Simulation summary

gallium mononitride, Ca at the Ga position neighboring Ca at the Ga position (Ca_Ga–Ca_Ga), charge -1, spin 1/2, about Cs symmetry, nucleus: Ga with 4 N at 1.93 to 1.95 Å, 4.66 Å from the atom with the most spin, mean of 2 alike; r2SCAN on HSE06 geometries (remark: the isotropic part lacks core polarization; in a test radical the isotropic part was over 25% off the all-electron value); isotropic ⁶⁹Ga hyperfine coupling a: -5.74 MHz; axial ⁶⁹Ga hyperfine coupling b (A∥ = a + 2b): 2.41 MHz
gallium monoarsenide, Ga vacancy neighboring Si at the Ga position (V_Ga–Si_Ga), charge -1, spin 1/2, about C1 symmetry, nucleus: Ga with 4 As at 2.45 to 2.48 Å, 2.45 Å from the atom with the most spin; DD-PBE0 on HSE06 geometries (remark: the isotropic part lacks core polarization); isotropic ⁶⁹Ga hyperfine coupling a: -24.8 MHz; axial ⁶⁹Ga hyperfine coupling b (A∥ = a + 2b): 4.18 MHz
beta-Ga2O3 [C2/m], Li on Ga's site next to a vacancy of O, charge +2, spin 1, on the Ga site with 4 O at a mean 1.84 Å and the O site with 3 Ga at a mean 1.91 Å, about Cs symmetry, nucleus: Ga with 6 O at 1.94 to 2.12 Å, 3.45 Å from the atom with the most spin, mean of 2 alike; r2SCAN on HSE06 geometries (remark: the isotropic part lacks core polarization; in a test radical the isotropic part was over 25% off the all-electron value); isotropic ⁶⁹Ga hyperfine coupling a: -8.29 MHz; axial ⁶⁹Ga hyperfine coupling b (A∥ = a + 2b): 0.21 MHz
gallium monophosphide, Ga vacancy neighboring O at the P position (V_Ga–O_P), charge 0, spin 1, about C3v symmetry, nucleus: Ga with 4 P at 2.36 to 2.37 Å, 4.65 Å from the atom with the most spin, mean of 3 alike; PBEsol on HSE06 geometries (remark: the isotropic part lacks core polarization); isotropic ⁶⁹Ga hyperfine coupling a: -4.43 MHz; axial ⁶⁹Ga hyperfine coupling b (A∥ = a + 2b): -0.12 MHz